[DFT-r2SCAN] orthorhombic ordered Ga0.75Al0.25Sb0.5As0.5 in Pmm2, orthorhombic, m/n superlattice, m = 2, n = 2: density = 5.063 g/cm³, mean distance to the nearest neighbour = 2.543 Å, lattice constant a = 4.187 Å, lattice constant b = 8.373 Å, lattice constant c = 11.78 Å, mean distance from Sb to its 4 nearest neighbours = 2.624 Å
[DFT-PBE] cubic ZrPtGe in F-43m, cubic: calculated band gap = 1.25 eV
[DFT-PBE] TaTiNb2Re4 in P21/m, 2 + 2 superlattice: formation energy = -0.23 eV/atom
[DFT-PBEsol] orthorhombic CsGeI2Br in Pmmm, orthorhombic: volume = 37.6 Å³/atom
[DFT-r2SCAN] hexagonal TiMoSiGe in P-6m2, hexagonal, m/n superlattice, m = 4, n = 4: volume = 15.4 Å³/atom
[optB88-vdW] MoSTe, nanosheet, bilayer, 0° twist, S atop Mo (remark: doubtful): work function = 3.66 eV
[MACE-MPA-0 (machine-learned potential)] trigonal TiWC in P3m1, trigonal: elastic constant C44 = 85.83 GPa, highest zone-centre vibration of the computed cell = 544.2 cm⁻¹
[DFT-PBE] monoclinic PdPtGeSi in Pm, monoclinic, m/n superlattice, m = 1, n = 1: mean distance from Pt to its 10 nearest neighbours = 2.731 Å, mean distance from Pd to its 10 nearest neighbours = 2.734 Å
[SevenNet-0 (machine-learned potential)] hexagonal Ta4NbVN6 in P-6, hexagonal, m/n superlattice, m = 1, n = 1: volume = 11.4 Å³/atom
[DFT-PBE] hexagonal ordered NiSe0.5S0.5 in P-6m2, hexagonal, m/n superlattice, m = 1, n = 1: density = 6.559 g/cm³, mean distance to the nearest neighbour = 2.428 Å, lattice constant a = 3.570 Å, lattice constant c = 5.241 Å, mean distance from S to its 6 nearest neighbours = 2.414 Å, mean distance from Se to its 6 nearest neighbours = 2.471 Å
[DFT-PBE] alpha-ferrous sulphate: largest spin moment on one atom = 3.344 μB; vs experiment: ordered moment 4.1 μB (orthorhombic, for Fe, 4.2 K)
[DFT-r2SCAN] trigonal H2CaCdO2Cl2 in P3m1, trigonal, m/n superlattice, m = 2, n = 2: mean electron effective mass = 0.54 m_e
[rSCAN] WSSe, nanosheet, 180°-twisted bilayer, S-on-Se stacking: calculated band gap = 1.22 eV
[DFT-r2SCAN] MoWGe2Si2 in Cmm2, 2 + 2 superlattice: density of states within about 0.4 eV of the Fermi level = 0.144 states/eV per atom
[PBE+D3(BJ)] NbS2 (niobium disulphide), nanosheet, bilayer, one layer rotated by 180°, S at the hollow site: density of states within about 0.2 eV of the Fermi level = 0.831 states/eV per atom, binding energy of the two layers = 0.565 J/m²
[DFT-PBE] A15 Nb3Au: formation energy = -0.12 eV/atom